## B/P co-doped amorphous silica (3 B and 2 P per 14 Si, Si28B6P4O75 supercell), reaction P-O + H2O → P-OH + H-O of one molecule with one P-O bond, single reaction site chosen for low E_product, 1.58 Å bond, first shell of attacked P: 4 O, of leaving O: 1 P and 1 Si, θ(P–O–Si) = 122°
PBE0-D3(BJ) on r2SCAN+rVV10 geometries results
remark: barely checked against measurements; the glass is a bond-switching model; other bonds change too; probably about 0.2 eV too low, to judge by coupled cluster on molecules
barrier height ΔE‡ relative to the infinitely separated molecule and glass: 1.31 eV
reaction barrier measured from the molecule's most stable state beside the bond: 1.81 eV

## a-Si3N4 with an areal density of 4.3 per nm² for NH2 and 4.3 per nm² for NH, reaction N-H* + HfCp(NMe2)3 → N-Hf(C5H5)(NMe2)2* + HNMe2 (HfCp(NMe2)3 = (cyclopentadienyl)tris(dimethylamido)hafnium) at a full inhibitor layer of hexafluoroacetylacetone (enol) (bound by Hhfac + NH2* → C5HO2F6* + NH3; 1.7 per nm²), less one molecule per cell,, cell footprint 1.16 nm²
HSE06-D3(BJ)//r2SCAN+rVV10 results
remark: not checked against measurements; its edge-sharing tetrahedra may be unusually reactive; one patch of a glass that a learned potential made; the slab has a lower form
transition-state energy referenced to the reactants at infinite separation: -0.45 eV
Ea from the adsorbed state: 0.69 eV
ETS(inhibited) − ETS(uninhibited), each at its best site: 0.14 eV
reaction energy from the separated reactants to the adsorbed products: -1.09 eV
E(separated products) − E(separated reactants): -0.80 eV

## pristine W(110), reaction Ru(EtCp)2 → C14H17Ru* + H* (by C-H scission; Ru(EtCp)2 = bis(ethylcyclopentadienyl)ruthenium) at a full inhibitor layer of 3-hexyne (bound by hexyne → C6H9* + ½ H2; 3.4 per nm²), less one molecule per cell,, cell footprint 1.48 nm²
r2SCAN+rVV10 results
remark: not checked against measurements
transition-state energy referenced to the reactants at infinite separation: 0.20 eV
Ea from the adsorbed state: 1.09 eV
ETS(inhibited) − ETS(uninhibited), each at its best site: 4.22 eV
reaction energy from the separated reactants to the adsorbed products: -1.38 eV

## pristine Ru(0001), reaction Ru(EtCp)(NC4H4) → Ru(EtCp)* + NC4H4* (Ru(EtCp)(NC4H4) = (ethylcyclopentadienyl)(pyrrolyl)ruthenium) at a full inhibitor layer of (dimethylamino)trimethylsilane (bound by SiMe3(NMe2) → SiC5H14N* + ½ H2; 1.9 per nm²), cell footprint 1.57 nm²
rev-vdW-DF2//r2SCAN+rVV10 results
remark: not checked against measurements; the inhibitors move aside, over an unknown barrier; the top may be a constrained point on the way into the layer
transition-state energy referenced to the reactants at infinite separation: -0.24 eV
ETS(inhibited) − ETS(uninhibited), each at its best site: 2.93 eV

## amorphous SiO2 with 4.1 OH per nm², reaction [C5H8N2]H* + RuO4 → [C5H8N2]ORuO2(OH)* at a full inhibitor layer of 1,3-dimethylimidazol-2-ylidene (bound by IMe + H* → C5H9N2*; 0.7 per nm²), 1.45 nm² cell
optB88-vdW//r2SCAN+rVV10 results
remark: not checked against measurements; one patch of a glass that a learned potential made; the slab has a lower form
transition-state energy referenced to the reactants at infinite separation: 0.41 eV
Ea from the adsorbed state: 1.08 eV
reaction energy from the separated reactants to the adsorbed products: -1.58 eV

## sp²-bonded amorphous BN, reaction B-N + HF → B-F + H-N of one molecule with one B-N bond, single reaction site picked for a low TS: breaking bond 1.46 Å, first shell of attacked B 3 N, first shell of leaving N 3 B, angles to the bond at leaving atom 95° and 139°
r2SCAN on r2SCAN+rVV10 geometries results
remark: barely checked against measurements; the glass is a bond-switching model; probably about 0.2 eV too low, to judge by coupled cluster on molecules; the highest of 2 saddles
barrier height ΔE‡ relative to the infinitely separated molecule and glass: -0.45 eV

## amorphous HfO2 with 6.7 OH/nm², reaction O-H* + Hf(NO3)4 → O-Hf(NO3)3* + HNO3, cell footprint 1.19 nm²
rev-vdW-DF2//r2SCAN+rVV10 results
remark: r2SCAN+rVV10 missed its lab check on barriers; one patch of a glass that a learned potential made
transition-state energy referenced to the reactants at infinite separation: -1.14 eV

## bare TiN(100), reaction [C4H9S]* + Mo(MeCp)(CO)2(NO) → [C4H9S]Mo(MeCp)(CO)(NO)* + CO (Mo(MeCp)(CO)2(NO) = dicarbonyl(methylcyclopentadienyl)(nitrosyl)molybdenum) at a full inhibitor layer of butanethiol (bound by BuSH → C4H9S* + ½ H2; 5.6 per nm²), less one molecule per cell,, 1.78 nm² cell
rev-vdW-DF2//r2SCAN+rVV10 results
remark: not checked against measurements; an unconfirmed saddle; other bonds change too; the reference layer relaxed to a lower form
transition-state energy referenced to the reactants at infinite separation: 2.06 eV
Ea from the adsorbed state: 2.54 eV

## amorphous Al2O3 with 7.2 OH/nm², reaction [C6H6N]* + WF6 → F* + [C6H6N]WF5 at a full inhibitor layer of aniline (bound by aniline + OH* → C6H6N* + H2O; 4.5 per nm²), less one molecule per cell,, cell footprint 1.11 nm²
r2SCAN+rVV10 results
remark: not checked against measurements; from a constrained structure, not a true saddle; one patch of a glass that a learned potential made; the slab has a lower form
transition-state energy referenced to the reactants at infinite separation: 0.63 eV
Ea from the adsorbed state: 1.53 eV

## bare Mo(110), reaction AlMe3 → AlMe2* + Me* (AlMe3 = trimethylaluminium), 1.12 nm² cell
rev-vdW-DF2//r2SCAN+rVV10 results
remark: r2SCAN+rVV10 missed its lab check on barriers; a lower path may exist
transition-state energy referenced to the reactants at infinite separation: -1.79 eV

## bare Cu(111), reaction [C2H3O2]* + Ru(dmbd)(CO)3 → [C2H3O2]Ru(dmbd)(CO)2* + CO (Ru(dmbd)(CO)3 = tricarbonyl(2,3-dimethylbutadiene)ruthenium) at a full inhibitor layer of acetic acid (bound by AcOH → C2H3O2* + ½ H2; 6.7 per nm²), 1.48 nm² cell
rev-vdW-DF2//r2SCAN+rVV10 results
remark: not checked against measurements; an unconfirmed saddle
transition-state energy referenced to the reactants at infinite separation: 1.56 eV
Ea from the adsorbed state: 1.92 eV

## hydrogenated amorphous silicon-carbon alloy (a-SiC:H) with 42 at.% H (model composition Si40C44H60), reaction Si-CH3 + H2 → Si-H + CH4 of one molecule with one Si-CH3 bond, on average for 3 bonds taken as representative
rev-vdW-DF2 on r2SCAN+rVV10 geometries results
remark: barely checked against measurements; the glass is a bond-switching model; probably about 0.2 eV too low, to judge by coupled cluster on molecules
barrier height ΔE‡ relative to the infinitely separated molecule and glass: 2.89 eV
reaction barrier measured from the molecule's most stable state beside the bond: 2.77 eV

## bare C54-TiSi2(001), reaction MoO2(acac)2 → MoO(acac)2* + O* (with further changes of bonds; MoO2(acac)2 = bis(acetylacetonato)dioxomolybdenum), 1.57 nm² cell
rev-vdW-DF2//r2SCAN+rVV10 results
remark: r2SCAN+rVV10 missed its lab check on barriers; a higher saddle may lie on the way; its electronic state is in doubt; other bonds change too; the slab has a lower form
transition-state energy referenced to the reactants at infinite separation: -5.21 eV
largest barrier from any local minimum along the path: 0.06 eV

## a-SiBCN (8 at.% H, Si28B24N54C8H10 supercell), reaction Si-N + H2O → Si-OH + H-N of one molecule with one Si-N bond, one representative bond, d(Si–N) = 1.72 Å, attacked Si bound to 3 N + 1 C, leaving N to 1 B + 2 Si, angles to the bond at N = 108°, 117°
rev-vdW-DF2 on r2SCAN+rVV10 geometries results
remark: barely checked against measurements; the glass is a bond-switching model; other bonds change too; this glass's gap and easiest reactions may be those of defects; probably about 0.2 eV too low, to judge by coupled cluster on molecules; the attacked bond doesn't fully break
barrier height ΔE‡ relative to the infinitely separated molecule and glass: 2.98 eV

## hydrogenated amorphous silicon carbonitride (SiCN:H) with 39% H (modelled as Si36N22C28H54), reaction Si-CH3 + H2O → Si-OH + CH4 of one molecule with one Si-CH3 bond, at one 1.85 Å bond picked for a low product, with the attacked Si bonded to 2 N and 2 C, and the leaving C to 3 H and 1 Si at angles of 108°, 110° and 114° to the bond
rev-vdW-DF2 on r2SCAN+rVV10 geometries results
remark: barely checked against measurements; the glass is a bond-switching model; probably about 0.2 eV too low, to judge by coupled cluster on molecules
barrier height ΔE‡ relative to the infinitely separated molecule and glass: 2.54 eV
reaction barrier measured from the molecule's most stable state beside the bond: 2.91 eV

## hydroxylated m-ZrO2(-111) with 4.5 bridging OH/nm², reaction Hf(NO3)4 → Hf(NO3)3* + NO3*, cell footprint 1.33 nm²
ωB97M-V//r2SCAN+rVV10 results
remark: r2SCAN+rVV10 missed its lab check on barriers; a higher saddle may lie on the way
transition-state energy referenced to the reactants at infinite separation: -3.07 eV